First-principles data

| Formula | System | Theory | Remark | Result |
|---|---|---|---|---|
| reaction [PO(OH)3](aq) ⇌ [PO2(OH)2]⁻(aq) + H⁺(aq) | - | ωB97M-V/SMD//B3LYP-D4 with 12 explicit outer waters plus a DLPNO-CCSD(T) correction found without them | the same calculation in ωB97M-V/SMD missed its lab check; the method's mean absolute error on like measurements is 1.9 log units | ionisation constant pKa at 25 °C 0.7 |
| a free-standing (101) film of 8 cation layers cut from polar orthorhombic (Pca21) Hf0.5Zr0.5O2 | polar axis c, Hf and Zr in alternate planes, with 3 H2O taken up on each face per 37 Å² cell | r2SCAN on r2SCAN+rVV10 geometries | not checked against measurements; includes the effect of the field from its faces' net charge; it may have no barrier to the lower form; only metastable | slab energy in excess of the bulk crystal and free H2O at 0 K, divided by the total area of both surfaces 0.043 J/m2; ΔE vs. bulk m-phase (P21/c) and free H2O at 0 K 67.0 meV per cation |
| β-ZrF4(100) slab | reaction Zr* + 4 F* + 4 CF3COOH(g) → Zr vacancy + Zr(CF3COO)4(g) + 4 HF(g) at a top Zr atom (originally bonded to 6 F), cell area 1.54 nm² | ωB97M-V//r2SCAN+rVV10 | r2SCAN+rVV10 missed its lab check on which materials etch | overall reaction energy per atom removed 4.21 eV |
| amorphous SiO2 surface with an OH density of 4.1 nm⁻² | HfCl4 adsorbed on a full inhibitor layer of 1,2,4-triazole (bound by triazole + OH* → C2H2N3* + H2O; 3.4 per nm²), less one molecule per cell,, supercell area of 1.45 nm² | rev-vdW-DF2//r2SCAN+rVV10 | not checked against measurements; one patch of a glass that a learned potential made; the slab has a lower form | adsorption energy for molecular (undissociated) adsorption, negative if favourable -1.46 eV |
| hydroxylated monoclinic HfO2(-111), with 2.3 terminal OH and 2.3 bridging OH per nm² | N atom (bonded to 2 C and Si; one of 2 alike) of intact adsorbed SiH(NMe2)3, coverage 0.76 per nm² | HSE06 ΔSCF on r2SCAN+rVV10 geometries | its lab check passed, but had no case like this | N 1s core ionization energy (relative to the vacuum level of the surface with no adsorbate, calibrated using one experimental peak) 403.85 eV |
| free-standing (001) slab of polar orthorhombic (Pca21) ZrO2 with 6 cation layers | c as the polar axis, biaxial strain of +1.5%, OH⁻/H⁺ adsorbed on the positive/negative polar surfaces, 1 each per 27 Å² | one-shot HSE06 on r2SCAN+rVV10 orbitals and geometries | not checked against measurements; sensitive to the arrangement of H; the k-mesh can miss a band edge | ionization potential of the positively poled surface 7.36 eV; ionisation potential at the negatively polarised face 7.14 eV; E_vac − E_CBM at the positive polar face 2.24 eV; electron affinity (negative polarization face) 2.03 eV; calculated band gap (counting any surface states) 5.12 eV |
| C2H2_ad → 2 CH_ad on Mo(321) | - | rev-vdW-DF2 | - | length of the breaking C-C bond at the TS 2.02 Å; magnitude of the TS imaginary frequency with the slab atoms held fixed 408 cm-1; transition-state net Bader charge of the adsorbate -1.56 e; ZPE correction to the forward barrier -0.10 eV |
| low-k organosilicate glass (SiCOH) with a 1:3 CH3:Si ratio (Si30C10O55H30 supercell) | reaction Si-O + HCl → Si-Cl + H-O of one molecule with one Si-O bond, for cleavage of one 1.62 Å bond selected for a low transition-state energy, where the attacked Si has 4 O neighbors and the departing O has 2 Si neighbors, with an Si–O–Si angle of 122° | r2SCAN on r2SCAN+rVV10 geometries | not checked against measurements; the glass is a bond-switching model | E(pre-reaction complex) − E(empty glass) − E(free molecule) -0.22 eV |